Computed values

Ba2Pd4P2SbAs (I4mm); DFT (PBE) (remark: doubtful); density of states within about 0.4 eV of the Fermi level: 0.389 states/eV per atom
InAlSb2 (R3m); mBJ; computed widest gap near the Fermi level: 1.007 eV; computed gap between filled and empty levels: 1.007 eV
MoSeTe (P3m1); PBE+D3(BJ); energy of formation: -0.46 eV per atom
SrZnO2 (Pnma), (001)-oriented surface, 5.6-Å-thick slab; DFT (PBEsol); mean distance to the nearest neighbour: 2.004 Å; distance between the film's outermost nuclei: 4.511 Å; shortest distance between two atoms: 1.862 Å
SnBiSbTe4, neutral Bi_Sn in a sheet, 28 atoms/cell; DFT (PBE); height between the outermost atoms: 11.24 Å; mean outward shift of the defect site's first shell of neighbours: 0.014 Å; largest shift of a host atom: 0.116 Å
Ga5SbP3As (P1); PET-OMat-S+D3(BJ) (machine-learned potential); shear modulus (Hill average): 43.31 GPa; Young's modulus (Hill average): 107.7 GPa; highest zone-centre vibration of the computed cell: 369.1 cm⁻¹; energy of mixing from Ga5P4As and Ga5Sb4As in the I-4 structure: 19.91 meV/atom; Poisson's ratio (Hill average): 0.244; Vickers hardness (empirical estimate): 6.540 GPa
Hg2SSe (Cm), (010)-oriented surface, 4.3-Å-thick slab; DFT (PBE); electron affinity: 3.97 eV
PtSe2, sheet; DFT (PBEsol); ionization potential: 5.72 eV
Hg4ZnSe5 (Cm); PBE0; computed widest gap near the Fermi level: 0.492 eV; computed gap between filled and empty levels: 0.492 eV
ZnCr2S4 (I41/amd), Ga substituting for Zn, 1 in 4; SevenNet-0 (machine-learned potential); substitution energy: 0.26 eV
NaZnF3 (Pnma), (001)-oriented surface, 5.4-Å-thick slab; HSE06@PBE; computed smallest direct gap: 6.291 eV
PdAgCu2 (P4/mmm), neutral V_Cu, 32 atoms/cell; DFT (PBEsol); density of states within about 0.4 eV of the Fermi level: 0.326 states/eV per atom
Ta2NbSi6 (C222), (001)-oriented surface, 19.7-Å-thick slab; DFT (r2SCAN); work function: 4.19 eV
MoWS4 (C2/m), sheet, 3 layers; hybrid DFT (HSE06); ionization potential: 5.65 eV
In3GaSbP3 (R3m), neutral Sb_Ga, vs. pure elements, 32 atoms/cell; r²SCAN+rVV10+SOC (remark: doubtful: it includes the strain energy of another functional's geometry); defect formation energy: 1.87 eV
MgCd5Se3Te3 (P3m1), S_Te (next to 3 Cd and 1 Mg), site fraction 1/9; SevenNet-l3i5 (machine-learned potential); substitution energy: -0.51 eV
C40 NbSi2, (0001)-oriented surface, 6.6-Å-thick slab; DFT (PBE); surface energy: 2.26 J/m²
MgZnO2 (Pmc21); rigid-ion Morse (force field); volume: 11.8 Å³ per atom
Pt3Se4Te2 (P3m1), two-dimensional crystal, 1 layer thick; PBE+D3(BJ) (remark: doubtful); density of states within about 0.2 eV of the Fermi level: 0.244 states/eV per atom
CoAgAs4 (P21/c), neutral Co vacancy, 24-atom cell; DFT (PBE); mean outward shift of the defect site's first shell of neighbours: -0.217 Å; largest shift of a host atom: 1.657 Å
CoWP (Pnma), (010) surface, 7.5 Å film; DFT-LDA; density of states within about 0.2 eV of the Fermi level: 0.993 states/eV per atom
HfMoN2 (P3m1), Zr_Hf, site fraction 1/9; SevenNet-l3i5 (machine-learned potential); substitution energy: 0.21 eV
NiCuAl2 (P4/mmm); revPBE; density of states within about 0.2 eV of the Fermi level: 0.235 states/eV per atom
TaNbN2 (Pmm2); DFT (PBE); energy of formation: -1.12 eV per atom